Computed values

At the DD-RSH-CAM with spin-orbit coupling level, rhombohedral Al2SrAs2O7 (space group R-3c, rhombohedral) shows a calculated excess of the smallest direct bandgap over the fundamental bandgap at the DD-RSH-CAM level of 0.14 eV.

According to r2SCAN+rVV10, cubic BiRb3 has a bulk modulus of 13 GPa.

According to r²SCAN, the B2 cesium chloride (321) surface has a γ_surf of 0.19 J/m2.

According to HSE06, trigonal GaGeO3 (space group P-31m, trigonal) has a κph at 300 K along the most thermally conductive direction, from the BTE at the HSE06 level of 43.95 W/(m·K).